Simulation summary

amorphous InGaZnO4 with 6.9 OH per nm², reaction HfCl4 → HfCl3* + Cl* at a full inhibitor layer of butanethiol (bound by BuSH + OH* → C4H9S* + H2O; 5.2 per nm²), 1.16 nm² cell, gas at 10 Pa by transition-state theory on optB88-vdW//r²SCAN+rVV10 (remark: not checked against measurements; a surface atom is drawn up, over an unknown barrier; from a constrained structure, not a true saddle; one patch of a glass that a learned potential made; the slab has a lower form; the top may be a constrained point on the way into the layer; with estimated vibrations) → log10 of the rate constant of the reaction from the adsorbed state in s⁻¹ (250 °C) 1.8
gas-phase ion-pair formation e⁻ + GaF3(SMe2) → GaF3⁻ + Me2S⁺ + e⁻ by r²SCAN-D4//ωB97X-D3(BJ) (remark: not checked against measurements) → thermochemical threshold energy at 0 K 7.86 eV
third transition state in the aqueous cleavage of the Si-O bond of SiF2-O in the ring SiF2O(SiH2O)4 (a cluster model of SiO2) by HF with H3O⁺, 3 further explicit waters, etchant at 1 mol/L, its parts already together, associative path; at this point: Si-O breaks by ωB97M-V/SMD//B3LYP-D4 → Si-O Wiberg bond order (bond to the leaving group) 0.24, intrinsic atomic orbital charge on the central Si 2.07 e, intrinsic atomic orbital charge on the leaving O -0.86 e
clean Si(001)-2×1, strained by −1.5% in its plane, reaction Ga (second layer) + Si (top layer) → Ga (top layer) + Si (second layer) (direct exchange between the top two layers; the two bonded atoms swap places directly, with no adatom or vacancy to help), 2.29 nm² cell by HSE06-D3(BJ)//r²SCAN+rVV10 (remark: not checked against measurements; its electronic state is in doubt) → activation barrier (from an intermediate) 1.22 eV, reverse barrier 1.74 eV
a-Al2O3 with a surface OH coverage of 7.2 per nm², reaction O-H* + ZnEt2 → O-ZnEt* + C2H6 (ZnEt2 = diethylzinc), 1.11 nm² supercell, gas pressure 10 Pa by transition-state theory on optB88-vdW//r²SCAN+rVV10 (remark: not checked against measurements; one patch of a glass that a learned potential made; the slab has a lower form) → Arrhenius activation energy of desorption of the gaseous product (250 °C) 0.23 eV, log10 of the rate constant of desorption of the gaseous product in s⁻¹ (250 °C) 12.7
bare, unpassivated (-111) surface of the monoclinic polymorph of ZrO2, surface O atom (bonded to 3 Zr, and to Hf of the adsorbate; 0.4 Å below the adsorbate-free surface's top heavy atom) beside intact adsorbed Hf(NEtMe)4, coverage 0.75 × 10¹⁴ cm⁻² by r²SCAN ΔSCF on r²SCAN+rVV10 geometries (remark: its lab check passed, but had no case like this) → core-level O 1s binding energy (from the vacuum level of the adsorbate-free surface, calibrated to one measured line) 534.95 eV, core-level O 1s binding-energy shift (relative to the substrate's own line) -0.19 eV, initial-state part of the O 1s shift (relative to the substrate's own line) -0.12 eV, final-state (screening) part of the O 1s shift (relative to the substrate's own line) -0.07 eV
CO on Al-terminated Al3Ti(110) by detailed balance with unit sticking on rev-vdW-DF2 (remark: this method missed its lab check on binding energies) → log10 of the desorption rate constant in s⁻¹ (200 °C) 2.8, log10 of the desorption rate constant in s⁻¹ (300 °C) 5.0, log10 of the desorption rate constant in s⁻¹ (400 °C) 6.5
amorphous phase of In-Ga-Zn-O with 1:1:2 cation stoichiometry, O atom (bonded to 2 In and 2 Zn at 2.04 to 2.17 Å), no defects, quench #1 by r²SCAN (remark: such values missed their lab check; a learned potential made the glass) → quadrupole coupling C_Q of ¹⁷O -4.02 MHz, field-gradient asymmetry η 0.58
GaAs, C-for-Ga substitution, charge state q = 0, spin S = 1/2, defect density 1×10²⁰ cm⁻³ by r²SCAN + T-matrix and Boltzmann transport (remark: this method missed its lab check; leaves out scattering by the defect's spin or reorientation; the change in the bonds probably reaches beyond the atoms calculated) → mean phonon-defect scattering rate from the mass change alone (0.5 THz) 0.0073 ns⁻¹, mean phonon-defect scattering rate from the mass change alone (1 THz) 0.13 ns⁻¹, mean phonon-defect scattering rate from the mass change alone (1.5 THz) 0.79 ns⁻¹, mean phonon-defect scattering rate from the mass change alone (2 THz) 4.4 ns⁻¹, mean phonon-defect scattering rate from the mass change alone (3 THz) 35 ns⁻¹, mean phonon-defect scattering rate from the mass change alone (4 THz) 10 ns⁻¹
free pair of neutral krypton and silver atoms, most stable electronic state found, E = 0 for the dissociated atoms by scalar-relativistic MP2 (remark: not checked against measurements) → interaction energy (0.45 Å apart) 3455.5 eV, interaction energy (0.5 Å apart) 2480.7 eV, interaction energy (0.7 Å apart) 839.4 eV, interaction energy (0.8 Å apart) 517.0 eV, interaction energy (0.9 Å apart) 316.1 eV, interaction energy (1 Å apart) 195.0 eV
bare Cu(111), reaction Ru(tmm)(CO)3 → Ru(tmm)(CO)2* + CO* (Ru(tmm)(CO)3 = tricarbonyl(trimethylenemethane)ruthenium) at a full inhibitor layer of butanethiol (bound by BuSH → C4H9S* + ½ H2; 6.1 per nm²), 1.48 nm² cell, gas at 10 Pa by transition-state theory on rev-vdW-DF2//r²SCAN+rVV10 (remark: not checked against measurements; a structure isn't fully relaxed; a surface atom is drawn up, over an unknown barrier; from a constrained structure, not a true saddle; the final products' energy is unknown; the inhibitors move aside, over an unknown barrier; with estimated vibrations) → log10 of the net rate per site in s⁻¹, ignoring competing reactions (150 °C) -46.8, log10 of the net rate per site in s⁻¹, ignoring competing reactions (250 °C) -38.0, log10 of the net rate per site in s⁻¹, ignoring competing reactions (350 °C) -32.0
methylated amorphous SiO2 (a model of SiOCH), with 2.8 Si-CH3 and 1.4 OH per nm², carrying the product of O-H* + WF6 → O-WF5* + HF, H2 adsorbed, 1.45 nm² cell by ωB97M-V//r²SCAN+rVV10 (remark: not checked against measurements; one patch of a glass that a learned potential made; the slab may have a lower form) → molecular adsorption energy (negative if bound) -0.10 eV
gaseous SiF3CH3, 10 Pa in 100 Pa of N2 by unimolecular rate theory on PBE0-D3(BJ) (remark: the same calculation in ωB97M-V missed its lab check on main-group rates) → log10 of an upper bound on the total one-step unimolecular decomposition rate in s⁻¹ (100 °C) -39.4, log10 of an upper bound on the total one-step unimolecular decomposition rate in s⁻¹ (200 °C) -27.2, log10 of an upper bound on the total one-step unimolecular decomposition rate in s⁻¹ (300 °C) -19.2, log10 of an upper bound on the total one-step unimolecular decomposition rate in s⁻¹ (400 °C) -13.7
the second intermediate in the aqueous cleavage of the Ge-Ge bond of GeH2(OH)-GeH3 (a cluster model of germanium) by OH⁻, 3 further explicit waters, etchant at 1 mol/L, associative path; at this point: with the bond broken and a new group on the center by ωB97M-V/SMD//B3LYP-D4 → intrinsic atomic orbital charge on the central Ge 1.16 e, intrinsic atomic orbital charge on the leaving Ge -0.39 e
Rh2Si [Pnma] by RPBE//rev-vdW-DF2 → formation energy -0.70 eV per atom
gas-phase reaction SiMe2F2 → SiMeF2 + Me by a collision-limit estimate on PBE0-D3(BJ) (remark: not checked against measurements) → log10 of an upper bound on the high-pressure rate constant in s⁻¹ (200 °C) -24.8, log10 of an upper bound on the high-pressure rate constant in s⁻¹ (300 °C) -17.2, log10 of an upper bound on the high-pressure rate constant in s⁻¹ (400 °C) -11.9